Compound & Space group & Case & experiment & Functional & Calculated band gap [eV] \\
\hline
nickel diselenide & #164 & +2.4% (0001) biaxial strain, out-of-plane dimension fixed & - & r2SCAN+rVV10 & 0.00 \\
C5Ge2Si3 & Imm2 & - & - & LDA & 0.00 \\
KNO3 & R3m & - & - & WC & 3.05 \\
auric oxide & #43 & - & - & HSE06 & 2.59 \\
cadmium selenide & #225 & - & CdSe (phase not stated): band gap = 1.74 eV (bulk material) & HSE06 & 0.35 \\
W$_{3}$Ta$_{2}$CN$_{4}$ & #187 & - & - & LDA & 0.00 \\
MgSc2Se & R-3m & - & - & HSE12s & 0.00 \\
PbZrCa$_{2}$O$_{6}$ & #146 & - & - & MS-PBEl & 2.52 \\